DFT results

HSE06 gives substitutional Si complexed with the vacancy in C (Fd-3m) (charge -1, spin 1/2, about C2h symmetry, nucleus: C with 3 C at 1.51 to 1.54 Å and 1 Si at 1.98 Å, with the most spin, mean of 4 alike) an isotropic ¹³C hyperfine coupling a of 71.4 MHz, an axial ¹³C hyperfine coupling b (A∥ = a + 2b) of 19.5 MHz, a net spin on the atom (in its Voronoi cell) of 0.168 electrons, a net s spin on the atom (in its PAW sphere) of 0.013 electrons and a net p spin on the atom (in its PAW sphere) of 0.106 electrons.
PBEsol on HSE06 geometries gives a C substitutional on O complexed with a Cu interstitial in monoclinic HfO2 (charge 0, spin 1/2, on the O site with 4 Hf at a mean 2.20 Å, about C1 symmetry, nucleus: C with 1 Cu at 1.87 Å and 4 Hf at 2.20 to 2.33 Å, part of the defect and with the most spin) an isotropic ¹³C hyperfine coupling a of 34.8 MHz, an axial ¹³C hyperfine coupling b (A∥ = a + 2b) of 46.8 MHz and a net spin on the atom (in its Voronoi cell) of 0.546 electrons.
HSE06 predicts that an Al substitutional on Si complexed with a B substitutional on Si in 3C-SiC (3C polytype, charge -1, spin 1/2, about Cs symmetry, nucleus: C with 3 Si at 1.85 to 1.87 Å and 1 Al at 1.98 Å, 3.39 Å from the atom with the most spin) has an isotropic ¹³C hyperfine coupling a of 4.61 MHz, an axial ¹³C hyperfine coupling b (A∥ = a + 2b) of 3.53 MHz, a net spin on the atom (in its Voronoi cell) of 0.031 electrons, a net s spin on the atom (in its PAW sphere) of 0.001 electrons and a net p spin on the atom (in its PAW sphere) of 0.018 electrons.
HSE06 predicts that C on O's site next to C on O's site in α-Al2O3 (R-3c) (charge 0, spin 1, about C1 symmetry, nucleus: C with 1 C at 1.43 Å and 3 Al at 1.94 to 2.06 Å, part of the defect and with the most spin) has an isotropic ¹³C hyperfine coupling a of 15.8 MHz, an axial ¹³C hyperfine coupling b (A∥ = a + 2b) of -17.5 MHz, a net spin on the atom (in its Voronoi cell) of 0.700 electrons, a net s spin on the atom (in its PAW sphere) of 0.017 electrons and a net p spin on the atom (in its PAW sphere) of 0.366 electrons.